{"formula": "amorphous SiO2 after drying, with 1.4 free OH/nm² and exposed, strained Si centers", "case": "O atom (in C3H6O; bonded to C, and to Si of the surface) of reacted acetone (inserted into a surface Si-O bond), surface coverage 0.69 nm⁻²", "xc": "r²SCAN ΔSCF on r²SCAN+rVV10 geometries", "remark": "its lab check passed, but had no case like this; one small patch, and a learned potential made the glass; the surface is metastable, as it has a lower form; other products may be lower", "O 1s XPS binding energy referred to the vacuum level of the surface before adsorption and calibrated to a single measured peak [eV]": 537.93, "ΔEB(O 1s) relative to the substrate line [eV]": -0.24, "initial-state term of ΔEB(O 1s) relative to the substrate line [eV]": 0.04, "final-state component of the O 1s CLS (referenced to the substrate line) [eV]": -0.28}
{"formula": "clean α-Al2O3(0001) surface", "case": "O atom (bonded to H and C) of intact adsorbed HCOOH, surface coverage 0.73 nm⁻²", "xc": "r²SCAN ΔSCF on r²SCAN+rVV10 geometries", "remark": "at best metastable, as a reacted form is lower; less sure, as electrons probably drifted into a level that the hole pulls down", "O 1s XPS binding energy referred to the vacuum level of the surface before adsorption and calibrated to a single measured peak [eV]": 541.37, "ΔEB(O 1s) relative to the substrate line [eV]": 6.03, "final-state component of the O 1s CLS (referenced to the substrate line) [eV]": 1.35}
{"formula": "Ir(111), with a quarter layer of O in fcc hollows (2×2)", "case": "O atom (in CO; bonded to C) of reacted CoCp(CO)2 (split into C6H5CoO (on Ir) and CO (on Ir)), coverage 0.98 per nm²", "xc": "RPBE ΔSCF on r²SCAN+rVV10 geometries", "remark": "its lab check passed, but had no case like this; other products may be lower", "Fermi-referenced O 1s XPS binding energy calibrated to a single measured peak [eV]": 532.20}
{"formula": "hydroxylated monoclinic HfO2(-111) surface (2.3 terminal OH/nm², 2.3 bridging OH/nm²)", "case": "surface O atom (bonded to Hf, and to C of the adsorbate; accepting an H bond from O; level with the adsorbate-free surface's top heavy atom) beside reacted CH2 (turned into CH3 (with H from the slab, on O)), surface coverage 0.76 nm⁻²", "xc": "PBEsol ΔSCF on r²SCAN+rVV10 geometries", "remark": "its lab check passed, but had no case like this; other products may be lower", "O 1s XPS binding energy referred to the vacuum level of the surface before adsorption and calibrated to a single measured peak [eV]": 535.98, "ΔEB(O 1s) relative to the substrate line [eV]": 0.64}
{"formula": "bare amorphous InGaZnO4", "case": "surface O atom (bonded to H and 2 Ga; donating an H bond to O; 0.3 Å below the adsorbate-free surface's top heavy atom) beside reacted H2O2 (split into HO2 (on Zn) and H (on O)), coverage 0.86 per nm²", "xc": "HSE06 ΔSCF on r²SCAN+rVV10 geometries", "remark": "its lab check passed, but had no case like this; one small patch, and a learned potential made the glass; other products may be lower", "O 1s XPS binding energy referred to the vacuum level of the surface before adsorption and calibrated to a single measured peak [eV]": 538.54, "ΔEB(O 1s) relative to the substrate line [eV]": 2.49}